Q: What does DFT-r2SCAN give for Nb$_3$S$_2$ (I4/mmm, No. 139)?
A: The average volume per atom is 18.1 Å³ per atom.

Task: estimate the DFT-r2SCAN result for Sc$_4$Al$_2$O (I4/mmm, No. 139).
Answer: compression modulus 85 GPa

Q: What does r2SCAN+rVV10 give for Al4Bi3As (P-43m)?
A: The κ$_{lat}$ along the a axis at room temperature from the phonon Boltzmann equation in r2SCAN is 17.81 W/m-K, the κ$_{lat}$,b (300 K, BTE, r2SCAN) is 17.81 W/m-K, the c-axis lattice thermal conductivity at room temperature from the Boltzmann transport equation with r2SCAN is 17.81 W/m-K, the Λ$_{50}$ at room temperature (phonon BTE, r2SCAN) is 224.8 nm, the average LTC at room temperature excluding isotope scattering, from r2SCAN Boltzmann transport calculations is 17.81 W/m-K and the four-phonon contribution to the total scattering rate of heat-carrying phonons at room temperature (BTE, r2SCAN) is 20.0 %.

Q: What does DFT-r2SCAN give for HfTa3C2 (P-3m1)?
A: The avg. imaginary dielectric constant from band-to-band transitions (800–2500 nm) is 26.4, the spectrally averaged (700–1350 nm) volume-normalised absorption of a small nanosphere in water is 5.49 μm² per μm³ and the spectrally averaged (400–700 nm) volume-normalised absorption of a small nanosphere in water is 12.8 μm² per μm³.

Task: estimate the derived from AMSET without the carriers' screening of phonons (r2SCAN's bands fitted to HSE06's, with spin-orbit coupling), and from the phonons' Boltzmann equation (r2SCAN+rVV10) result for rhombohedral C60 polymer (carbon).
Answer: peak dimensionless figure of merit for electron carriers at room temperature with the calculated phonon thermal conductivity κ$_{ph}$ 0.0027

Task: estimate the r2SCANh result for MgTiN2 (R-3m).
Answer: high-frequency dielectric constant 8.93, lowest zone-centre optical mode frequency -47 cm⁻¹ and highest zone-centre phonon wavenumber with the longitudinal-optical (LO) correction 734 cm⁻¹

Q: What does DFT-r2SCAN give for ScZrTi$_2$As$_2$ (I4mm, No. 107)?
A: The average volume per atom is 17.8 Å³ per atom.

Task: estimate the DFT-r2SCAN result for La$_4$As$_3$S (Cmmm, No. 65).
Answer: modulus of elasticity in shear 44 GPa and Young's modulus (Y) 110 GPa

Task: estimate the DFT-HSE06 result for KNaTiO$_3$ (C2/c, No. 15).
Answer: calculated VBM–CBM gap 5.48 eV

Task: estimate the DFT-r2SCAN result for the (201) surface of Nb2NiSi2 (P4/mbm) (no spin).
Answer: specific surface energy 1.97 J m-2

Task: estimate the the Bethe-Salpeter equation (on r2SCAN's bands) result for Sr$_2$MgGe$_2$O$_7$ (P$\bar{4}$2$_1$m, No. 113).
Answer: E$_b$^BSE (lowest singlet exciton) 0.776 eV, oscillator strength f of the lowest-energy bright exciton, maximized over light polarization 3.1 per nm³, total oscillator strength of the lowest bright exciton 2.044 per nm³, E(first non-dark singlet) − E(S$_1$) 0.000 meV and E(first bright exciton) − E(S$_1$) 0.000 meV

Q: What does perturbation theory (r2SCAN) give for HgCd4Se5 (R3m)?
A: The ε$_{inf}$ specified in the AMSET settings is 7.7.

Task: estimate the r2SCAN+U result for In$_3$MoO$_7$ (P2$_1$, No. 4).
Answer: wavenumber of the softest optical phonon 50 cm⁻¹

Task: estimate the DFT-r2SCAN result for TaPd (P4/nmm, No. 129).
Answer: median-to-maximum ratio of the plasma frequencies along the three principal axes 1, fraction of incident solar radiation absorbed by a flat surface 44 %, light transmittance τ$_v$ of a layer of thickness 10 nm under daylight illumination 18 %, −ε$_1$/ε$_2$ at 633 nm 0.00, power reflection coefficient at 633 nm 53 % and polarization contrast in reflectance at 633 nm 13 points

Q: What does r2SCAN+rVV10 give for YCu2Si2 (I4/mmm)?
A: The magnetization M is 0.00 Bohr magnetons per atom.

Task: estimate the DFT-r2SCAN result for Hf$_4$NiRh (F$\bar{4}$3m, No. 216).
Answer: compression modulus 152 GPa